fluorinated α-Al2O3 (0001) surface with an F coverage of 10.2 nm⁻², ligand transfer F* + TiCl4 → Cl* + TiFCl3, which hands Cl to a top Al atom (originally bonded to 2 O and 2 F), 1.37 nm² cell
functional: transition-state theory on HSE06-D3(BJ)//r2SCAN+rVV10
remark: r2SCAN+rVV10 missed its lab check on barriers; a higher saddle may lie on the way; a lower path may exist; the products lie above the transition state; the starting site has a lower form
log10(k/s⁻¹) from the adsorbed state at 150 °C: 11.9
log10(k/s⁻¹) from the adsorbed state at 250 °C: 12.0
log10(k/s⁻¹) from the adsorbed state at 350 °C: 12.1

the gas-phase silylation Rh(CH2CHCH2)3 + SiHCl3 → Rh(CH2CHCH2)2(SiCl3) + CH3CHCH2
functional: ωB97X-D3(BJ)
d(Rh-C) for the reacting bond of reactant 1: 2.13 angstrom
MBO of the reacting Rh–C bond in reactant 1: 1.77
atomic charge of Rh in the first reactant from Hirshfeld population analysis: 0.39 e
length of the hydrogen–silicon bond that reacts in the second reactant: 1.47 angstrom
Mayer's bond order for the reacting hydrogen-silicon bond in the second-listed reactant: 0.94

gas-phase reaction Zr(NMe2)3(OCH2CF3) → Zr(NMe2)3 + OCH2CF3
functional: CCSD(T)//PBE0-D3(BJ)
remark: not checked against measurements
bond dissociation enthalpy at 298 K: 508.2 kJ/mol

single N-for-O substitution in an amorphous oxide with cation composition In:Ga:Zn = 2:3:1, at an O site originally bonded to Ga at 1.83 Å, Ga at 1.87 Å, In at 2.16 Å, Fermi level at the conduction band minimum, against ½N2 and ½O2
functional: HSE06 (relaxed in HSE06)
remark: a learned potential made the glass; not checked against measurements, and a related check on crystals missed; one site in one model
E_f (q = +1): 5.95 eV
E_f (q = 0): 4.90 eV
E_f (q = -1): 3.63 eV

hexagonal intermetallic CaZn2 [P63/mmc], r2SCAN structure
functional: LAK + Boltzmann transport with a constant mean free path
remark: the same calculation in r2SCAN missed its lab check
single-band carrier concentration at 295 K from the absolute value of the mean RH: 3.06 ×10²² cm⁻³
Hall mobility per nm of mean free path at 295 K: 1.35 cm²/Vs

alpha-quartz SiO2 [P3221], O vacancy defect complexed with a C atom occupying a Si lattice site (Vac_O–C_Si), in its lowest form at each charge
functional: HSE06
remark: the supercell may bias an open shell's anisotropy; depends on the cell's size; not checked against measurements
defect level E(-1/-2) − Ev, hydrostatic strain with ΔV/V₀ = -1.5%: 7.477 eV
defect level E(-1/-2) − Ev, hydrostatic strain with ΔV/V₀ = +1.5%: 7.353 eV
defect level E(-1/-2) − Ev, (001) biaxial strain of -2%: 7.423 eV
defect level E(-1/-2) − Ev, (001) biaxial strain of +2%: 7.340 eV
defect level E(-1/-2) − Ev in the most stable orientation, uniaxially stressed along [100] to -1% strain: 7.423 eV
defect level E(-1/-2) − Ev in the most stable orientation, uniaxially stressed along [100] to +1% strain: 7.443 eV

gas-phase dissociative ionization e⁻ + 4-FC6H4NH2 → C6H5FN⁺ (SMILES [NH]c1ccc(F)cc1) + H + 2 e⁻, parent molecule: 4-fluoroaniline
functional: ωB97M-V//ωB97X-D3(BJ)
thermodynamic energy threshold E_thr at 0 K: 11.68 eV

interstitial Mo in amorphous SiBCN containing 8% H, charge 0, mean over cells
functional: r²SCAN
remark: the glass is a bond-switching model; an electronic state is unsure
Bader atomic charge of Mo at the TS of the hop: 1.27 e
total magnetic moment at the transition state of migration: 0.7 μ_B
minimum Mo–neighbour separation at the saddle point of the migration path: 1.84 angstrom
strain energy of the glass at the transition state of migration: 7.09 eV